Within r2SCAN+rVV10 with HSE06 band edges, a Bi2Al4O9 (010) (Pbam)/CaF2 (110) (Fm-3m) junction is found to have a valence offset (film less substrate) of 2.08 eV and a conduction offset (film less substrate) of -3.55 eV.

a GaSb (110) (F-43m)/ZrSe3 (001) (P21/m) junction was studied in r2SCAN+rVV10 with HSE06 band edges, where its valence offset (film less substrate) equals 0.556 eV and its conduction offset (film less substrate) equals 0.224 eV.

Within r2SCAN+rVV10 with HSE06 band edges, R-3 ZnPtF6(01-12) on R-3m Sr3P2O8(0001) is found to have a valence offset (film less substrate) of -2.81 eV and a conduction offset (film less substrate) of -6.07 eV.

Within r2SCAN+rVV10 with HSE06 band edges, a NiBr2 (0001) (R-3m)/Cs2ZrCl6 (111) (Fm-3m) junction is found to have a valence offset (film less substrate) of 0.543 eV and a conduction offset (film less substrate) of -1.10 eV.

P21/m ZrSe3(001) on P42/mnm SnO2(100) was studied in r2SCAN+rVV10 with HSE06 band edges, where its valence offset (film less substrate) equals 3.06 eV and its conduction offset (film less substrate) equals 1.15 eV.

C2/m MgV2O6(001) on Pna21 ZnSiN2(100) was studied in r2SCAN+rVV10 with HSE06 band edges, where its valence offset (film less substrate) equals -1.71 eV and its conduction offset (film less substrate) equals -2.61 eV.

Within r2SCAN+rVV10 with HSE06 band edges, a Cu2MgSiS4 (010) (Pmn21)/Li2CeN2 (0001) (P-3m1) junction is found to have a valence offset (film less substrate) of -0.249 eV and a conduction offset (film less substrate) of 0.180 eV.

a SrO (100) (Fm-3m)/CaWO4 (001) (I41/a) junction was studied in r2SCAN+rVV10 with HSE06 band edges, where its valence offset (film less substrate) equals 3.25 eV and its conduction offset (film less substrate) equals 2.45 eV.

Within r2SCAN+rVV10 with HSE06 band edges, a ZnS (110) (F-43m)/ScNiSb (110) (F-43m) junction is found to have a valence offset (film less substrate) of -2.20 eV and a conduction offset (film less substrate) of 0.848 eV.

Within r2SCAN+rVV10 with HSE06 band edges, a CdTe (110) (F-43m)/Ba2CaWO6 (112) (I4/m) junction is found to have a valence offset (film less substrate) of 2.52 eV and a conduction offset (film less substrate) of -0.434 eV.

Within r2SCAN+rVV10 with HSE06 band edges, a Mg2GeO4 (110) (Fd-3m)/LaScO3 (001) (Pnma) junction is found to have a valence offset (film less substrate) of -0.502 eV and a conduction offset (film less substrate) of -1.09 eV.

a Ga2O3 (100) (C2/m)/Sr2In2O5 (100) (Ima2) junction was studied in r2SCAN+rVV10 with HSE06 band edges, where its valence offset (film less substrate) equals -2.85 eV and its conduction offset (film less substrate) equals -0.977 eV.